C15 Cr₂Zr by HSE06 → DOS near E_F (about ±0.2 eV) 0.450 states/eV per atom